formula & system & functional & remark & result \\
\hline
P63mc 4H-SiC with 2.78% Ti occupancy of the C sublattice (1.3×10²¹ cm⁻³) & periodically repeated neutral dopants, k site coordinated by 4 Si, r2SCAN lattice constants of the pristine host, site symmetry m, no SOC & r2SCAN & not checked against measurements & theoretical lowest in-gap impurity band centre, E − E$_{VBM}$ 1.02 eV; theoretical bottom of the lowest dopant-induced band in the gap, with respect to the VBM 0.90 eV; theoretical top of the lowest impurity band in the gap above the valence band edge 1.12 eV; filling of the lowest impurity band in the gap 100 %; Ti weight of the lowest impurity band in the band gap 44 %; localization on the atoms neighbouring Ti of the lowest in-gap impurity band 25 % \\
In2O3 (Ia-3) with Se on 2.08% of the O sites (9.5×10²⁰ cm⁻³) & periodic array of neutral dopants, at the undoped r2SCAN lattice, no spin-orbit coupling & LAK on r2SCAN geometries & not checked against measurements & theoretical lowest in-gap impurity band centre, E − E$_{VBM}$ 0.34 eV; theoretical bottom of the lowest dopant-induced band in the gap, with respect to the VBM 0.20 eV; theoretical top of the lowest impurity band in the gap above the valence band edge 0.50 eV; filling of the lowest impurity band in the gap 100 %; Se weight of the lowest impurity band in the band gap 25 %; localization on the atoms neighbouring Se of the lowest in-gap impurity band 9 % \\